Si₅C₇ in Pmm2, #25, Bi_Si defect (site 4 of 5), 1 of 20 replaced by r2SCAN -> energy of substitution 7.18 eV
Mg2Cd2ZnTe5 in Cm, Sb substituting for Te (site 1 of 5), 1 in 15 by LDA (remark: doubtful: it includes the strain energy of another functional's geometry) -> energy of substitution 2.10 eV
RhIr in R-3m, #166, Co_Ir defect, 1 of 16 replaced by MACE-MPA-0 (machine-learned potential) -> energy of substitution 0.15 eV
Ga₂Ag₂S₃Te in C2, #5, Sn_Ga defect, 1 of 8 replaced by PET-OMat-S (machine-learned potential) -> energy of substitution 1.22 eV
SnRu₂U₂ in P4/mbm, #127, Zn_Sn defect, 1 of 6 replaced by HSE06 (remark: doubtful: it includes the strain energy of another functional's geometry) -> energy of substitution 0.82 eV
Zr5Ga3O in P63/mcm, Pb substituting for Zr (17-fold site), 1 in 20 by SOGGA (remark: doubtful: it includes the strain energy of another functional's geometry) -> energy of substitution 2.20 eV
BiIn in P4/nmm, #129, Te_Bi defect, 1 of 16 replaced by r2SCAN (remark: doubtful: it relaxed to a cell whose proportions differ from the given one's by over 8%) -> energy of substitution -0.69 eV
Zn₃BeS₄ in P-43m, #215, Al_Zn defect, 1 of 12 replaced by r2SCAN -> energy of substitution 1.70 eV
AlCo₇ in Fm-3m, #225, Rh_Co defect (next to 12 Co), 1 of 28 replaced by HSE06 (remark: doubtful: it includes the strain energy of another functional's geometry) -> energy of substitution -0.30 eV
Zr₃SSe₄Te in P3m1, #156, I_S defect, 1 of 4 replaced by HSE06+D3(BJ) -> energy of substitution 0.87 eV
CuMoO4-III in P-1, Al substituting for Cu, 1 in 4 by HSE06 (remark: not the ground state; doubtful: it includes the strain energy of another functional's geometry) -> energy of substitution -4.72 eV
AlIn₄Sb₅ in I-4, #82, Ti_Al defect, 1 of 4 replaced by PBEsol (remark: doubtful) -> energy of substitution 0.96 eV
TeO₃ in P6₃22, #182, Ta_Te defect, 1 of 12 replaced by HSE06 (remark: doubtful: it includes the strain energy of another functional's geometry) -> energy of substitution -5.18 eV
Bi₃Se₄ in R-3m, #166, Ge_Bi defect (site 2 of 2), 1 of 12 replaced by rVV10 (remark: doubtful) -> energy of substitution -0.14 eV
Fe₂CaBaO₆ in P4/mmm, #123, Cd_Ca defect, 1 of 4 replaced by r2SCAN -> energy of substitution 5.00 eV
MoTaS₄ in R3m, #160, Sb_Ta defect, 1 of 4 replaced by r2SCAN (remark: doubtful: it includes the strain energy of another functional's geometry) -> energy of substitution 5.18 eV
MgB₄ in Pnma, #62, Y_Mg defect, 1 of 8 replaced by optB88-vdW (remark: doubtful: it includes the strain energy of another functional's geometry) -> energy of substitution -0.79 eV
Ge₃Si₅ in I-42m, #121, As_Ge defect (site 1 of 2), 1 of 24 replaced by optB88-vdW (remark: doubtful: it includes the strain energy of another functional's geometry) -> energy of substitution 0.56 eV
TaLaCa₂O₆ in R-3, #148, Zr_Ta defect, 1 of 7 replaced by MS-B86bl (remark: doubtful: it includes the strain energy of another functional's geometry) -> energy of substitution 1.34 eV
Zn₂Hg₂SeTe₃ in Pm, #6, I_Se defect (site 1 of 2), 1 of 4 replaced by r2SCAN -> energy of substitution 0.64 eV
IrMnCrSi in F-43m, #216, As_Si defect, 1 of 8 replaced by r2SCAN+rVV10 -> energy of substitution 1.50 eV
PtNaRbAs₂ in Cmcm, #63, Se_As defect, 1 of 16 replaced by PET-OMat-S (machine-learned potential) -> energy of substitution -0.42 eV
HfZrSn in P31m, Nb substituting for Hf, 1 in 9 by rev-vdW-DF2 (remark: doubtful: it includes the strain energy of another functional's geometry) -> energy of substitution 0.49 eV
CuRu₂Ti₃ in P4/mmm, #123, Au_Cu defect, 1 of 4 replaced by optPBE-vdW (remark: doubtful: it includes the strain energy of another functional's geometry) -> energy of substitution -0.46 eV